Computed values

With DD-PBE0 on HSE06 geometries, we obtain for a boron–vacancy defect pair (BC–VC) in 3C-SiC (3C polytype, charge 0, spin 1/2, about Cs symmetry, nucleus: Si with 2 C at 1.86 to 1.87 Å and 1 B at 1.92 Å, 3.0 Å from the atom with the most spin) (remark: the isotropic part lacks core polarization) a Si-29 contact hyperfine constant of -97.9 MHz and a ²⁹Si anisotropic hyperfine parameter b (with A∥ = a + 2b) of -12.6 MHz.
With r²SCAN on HSE06 geometries, we obtain for Sn on Si's site next to Te on Si's site in diamond cubic Si (space group Fd-3m) (charge +1, spin 1/2, about C3v symmetry, nucleus: Si with 4 Si at 2.35 to 2.36 Å, 4.47 Å from the atom with the most spin, mean of 3 alike) (remark: probably depends on the cell's size; the isotropic part lacks core polarization) a Si-29 contact hyperfine constant of -17.2 MHz and a ²⁹Si anisotropic hyperfine parameter b (with A∥ = a + 2b) of 0.12 MHz.